Simulation summary

Formula & Symmetry & Functional & E$_f$ [eV atom⁻¹] \\
\hline
Y4MgSn4 & Pnma & r2SCAN & -0.80 \\
Fe6Rh5Ir & Immm & r2SCAN & -0.22 \\
KTlWSe$_4$ & P2$_1$/m, monoclinic & r2SCAN+rVV10 & -0.68 \\
Ba2Au4Zn3Ga & P-4m2 & r2SCAN & -0.56 \\
Mg5In8Sn & I-4 & r2SCAN & -0.03 \\
Y$_3$Pt$_{12}$Ga & P4/mmm, tetragonal & r2SCAN & -0.90 \\
CsKNiI4 & P2_1/m & r2SCAN+U+rVV10 & -1.09 \\
Ce$_4$PAt$_5$ & C2/m, monoclinic & r2SCAN+rVV10 & -1.37 \\
MgAg5Ga & P4/mmm & r2SCAN & -0.01 \\
Ca$_2$RuB$_{10}$ & Pbam, orthorhombic & r2SCAN & -0.37 \\
Cs3Ag2CuF9 & P-3m1 & r2SCAN & -2.17 \\
Ir$_4$PtIn$_5$ & P4/mmm, tetragonal & r2SCAN & -0.22 \\
EuMn$_2$As$_2$ & P$\bar{3}$m1, trigonal & r2SCAN & -0.94 \\
orthorhombic copper metagermanate & Pmma, orthorhombic & r2SCAN+U & -1.46 \\
Sc$_3$RhGa$_3$ & C2/m, monoclinic & r2SCAN & -0.77 \\
AgAuZn$_4$ & C2/m, monoclinic & r2SCAN & -0.07 \\